Zn2HgTe3 (I2_12_12_1) was studied in rVV10 (remark: doubtful: it includes the strain energy of another functional's geometry), where its energy of mixing from ZnTe and HgTe in the P6422 structure equals 9.722 meV/atom.